Simulation summary

We ran harmonic transition-state theory on r2SCAN+rVV10//rev-vdW-DF2 on SiFI(a) → SiF(a) + I(a) on the Si-terminated (112) face of the tetragonal polymorph of WSi2 (remark: the same calculation in rev-vdW-DF2 missed its lab check on barriers; the surface itself rearranges; the saddle is mainly another motion than the bond's breaking) and found that its base-10 logarithm of the per-site reverse rate constant in s⁻¹ at 300 °C and unit coverages is 9.0.
We ran HSE06 on the Al_Hf-Va_O associate in polar orthorhombic hafnium oxide (space group Pca21) (most stable configuration of each charge state) (remark: its two charges lie on unlike sites or axes; not checked against measurements) and found that its (+1/0) CTL above the VBM is 4.14 eV, its pressure coefficient of the (+1/0) charge transition level with respect to the valence band edge is -42 meV/GPa and its pressure derivative of the (+1/0) level depth below the conduction-band minimum is 51 meV/GPa.